First-principles data

We ran r²SCAN on Hf₄SeS (P4mm, #99) and found that its mean surface energy of the equilibrium shape is 0.56 J/m², its share of the equilibrium shape on its main form of face is 73 %, its flatness of the equilibrium shape is 5.03, its elongation of the equilibrium shape is 1, its sphericity of the equilibrium shape is 0.60 and its formation energy of a 5 nm particle is -0.787 eV per atom. When the uranium rhenium boride UReB₄ (P6̄m2, #187) is calculated with r²SCAN, the mean surface energy of the equilibrium shape is 1.83 J/m², the share of the equilibrium shape on its main form of face is 47 %, the flatness of the equilibrium shape is 1, the elongation of the equilibrium shape is 1.47, the sphericity of the equilibrium shape is 0.91 and the formation energy of a 5 nm particle is 0.000 eV per atom.